First-principles data

amorphous HfO2 with 6.7×10¹⁴ OH/cm², H2O adsorbed on a full inhibitor layer of 2,2,6,6-tetramethyl-3,5-heptanedione (enol) (bound by Hthd + OH* → C11H19O2* + H2O; 1.7 per nm²), 1.19 nm² of surface per supercell by transition-state theory on ωB97M-V//r2SCAN+rVV10 (remark: r2SCAN+rVV10 missed its lab check on layers' densities and losses; one patch of a glass that a learned potential made) -> Arrhenius activation energy of molecular desorption (250 °C) 1.06 eV, log10 of the rate constant of molecular desorption in s⁻¹ (150 °C) 4.2, log10 of the rate constant of molecular desorption in s⁻¹ (250 °C) 6.6, log10 of the rate constant of molecular desorption in s⁻¹ (350 °C) 8.3, log10 of the rate constant of molecular desorption in s⁻¹ (450 °C) 9.4